First-principles data

SiH3Cl on the bare p(2×2)-reconstructed Ge(100) surface with buckled dimers, intact molecule, surface coverage 0.78 nm^-2; r2SCAN+rVV10 (remark: at best metastable, as a reacted form is lower in r2SCAN+rVV10); q_ads (Bader, net) 0.01 e; adsorption-induced vacuum level shift -0.33 eV
t-phase ZrO2 (P42/nmc) with 6.25% Mg (cation-site basis) and 3.12% compensating O vacancies (O-site basis), lattice-matched to the polar phase's (111) plane under 0% biaxial strain, own minimum-energy orientation, cation disorder from a single Zr30Mg2O62 SQS; r²SCAN (remark: not checked against measurements); short lattice constant of the pseudocubic cell 5.089 Å; intermediate edge length of the pseudocubic cell 5.090 Å; largest of the three pseudocubic cell lengths 5.197 Å